Calculations on a neutral lead antisite on the sulfur site (site 1 of 3) in Pb4CdS5 (space group Immm) (30 atoms per supercell, pure elements as reference) with MS0 (remark: doubtful: it includes the strain energy of another functional's geometry) yield a ΔEf of 3.13 eV.
With MACE-MPA-0 (machine-learned potential), we obtain for a neutral Mn vacancy (next to 4 As and 4 Mn) in Mn2FeAs (space group F-43m) (32-atom cell, from the pure elements) a ΔEf of -0.23 eV.